Simulation summary

Q: What does AM05 give for In₄Sb₃Se (Pmm2)?
A: The density of electronic states g(E) within roughly 0.2 eV on either side of the Fermi level is 0.460 states/eV per atom.

Q: What does r²SCAN give for HfTi₃C₃Si (R3m) (+1% [0001] uniaxial strain)?
A: The density of electronic states g(E) within roughly 0.2 eV on either side of the Fermi level is 0.287 states/eV per atom, the strain energy E_s is 1.242 meV atom⁻¹ and the longitudinal stress in uniaxial tension (+) or compression (−) is 3.143 GPa.

Task: estimate the r²SCAN result for Sc₂Au₂Cd₃ (R-3m) (-3.6% biaxial strain parallel to (0001)).
Answer: density of electronic states g(E) within roughly 0.2 eV on either side of the Fermi level 0.462 states/eV per atom, strain energy E_s 34.02 meV atom⁻¹ and average in-plane stress (tensile positive) -7.205 GPa

Q: What does HSE06 give for CrRu₂Ir₆ (C2/m)?
A: The density of electronic states g(E) within roughly 0.2 eV on either side of the Fermi level is 0.656 states/eV per atom.